## Ge(100)-(2×1):H with one H per dimer Ge, ordered monolayer of the alkene C9H10 (Ge-H* + R-CH=CH2 → Ge-CH2CH2R*, R = benzyl), 3.13 molecules/nm², 2 per cell
rev-vdW-DF2 results
remark: this kind of calculation missed its lab check
film thickness from the topmost atom of the uncoated substrate to the topmost atom of the monolayer, ignoring hydrogen: 6.0 angstrom

## the aqueous conversion of [Bi(CH3N5)(OH)2(H2O)3]⁺ (octahedral, singlet, ligand bound by 1 ring N, protonated at ring N) to [Bi(CH3N5)(OH)2(H2O)]⁺ (seesaw, singlet, ligand bound by 1 ring N, protonated at ring N), balanced by liquid water; ligand, in any protonation state: 5-aminotetrazolate
ωB97M-V/SMD//B3LYP-D4 with 12 explicit outer waters and a learned potential's vibrations results
remark: not checked against measurements; unsure by about 10 kJ/mol
standard Gibbs energy change (ΔG°, 25 °C): 10.0 kJ/mol

## amorphous gallium-zinc oxide (2:1 Ga:Zn), O atom (bonded to 3 Ga; 3.14 Å from the defect) at interstitial H (charge +1; as a hydroxyl; nearest metals Ga at 2.3 Å, Zn at 2.4 Å, Ga at 2.5 Å, Ga at 2.5 Å and Zn at 2.6 Å)
HSE06 on r2SCAN geometries results
remark: such values missed their lab check; a learned potential made the glass
C_Q(¹⁷O): 5.68 MHz

## HF(ads) → F(ads) + H(ads) on Mo3Si(110) (Si termination) with 8.9 F nm⁻² preadsorbed, simulation cell of 1.35 nm² in the surface plane
optB88-vdW//rev-vdW-DF2 results
remark: the same calculation in rev-vdW-DF2 missed its lab check on clean surfaces' barriers; the surface itself rearranges
Ea from the adsorbed reactant: 0.94 eV
reverse activation barrier from the separately adsorbed products: 1.36 eV

## hexagonal close-packed Ti, diffusion of the Ta_Ti-V_Ti complex, path: the lowest for long-range travel
PBEsol results
remark: a rival form or path lies close; this method missed its lab check
activation energy for migration under hydrostatic strain, volume change -1.5%: 0.448 eV
activation energy for migration under hydrostatic strain, volume change +1.5%: 0.514 eV
migration energy at -2% biaxial strain in the (001) plane: 0.411 eV
migration energy at +2% biaxial strain in the (001) plane: 0.530 eV
Em under [100] uniaxial stress at -1% strain (most favourable orientation): 0.451 eV
Em under [100] uniaxial stress at +1% strain (most favourable orientation): 0.484 eV

## elementary step Al(CH3)3Cl* + NiCl* → Al(CH3)2Cl* + Ni(CH3)Cl* on Al-terminated NiAl(100)
harmonic transition-state theory on optB88-vdW//rev-vdW-DF2 results
remark: the same calculation in rev-vdW-DF2 missed its lab check on barriers; the saddle has no imaginary mode on a rigid slab; close to its periodic image, so may depend on the cell's size
lg(k_rev/s⁻¹) at 300 °C, site-normalised, unit coverages: 1.1

## amorphous indium-gallium oxide (1:2 In:Ga), In atom (bonded to 5 O; 3.59 Å from the defect) at an O vacancy (charge 0; the missing O was bonded to 3 In and 1 Ga; nearest metals Ga at 1.8 Å, In at 2.0 Å, In at 2.0 Å, In at 2.8 Å and In at 3.6 Å)
HSE06 on r2SCAN geometries results
remark: such values missed their lab check, which had only other elements; a learned potential made the glass
nuclear quadrupole interaction constant C_Q(¹¹⁵In): 201 MHz

## amorphous InGaZnO4 with 6.9 OH per nm², band of the Ga-O stretch of O bonded to Ga and Mo (mixed with the Mo-O stretch of O bonded to Ga and Mo; one mode per cell) at the reacting site after the step O-MoO2Cl* + H2O → O-MoO2(OH)* + HCl (earlier: MoO2Cl2 binds at O-H and loses Cl as HCl), 1.2 nm² cell
PBEsol results
remark: not checked against measurements; one small patch, and a learned potential made the glass; the product may have lower forms; rough, from few k-points
IR intensity per cell summed over both in-plane directions: 220 km/mol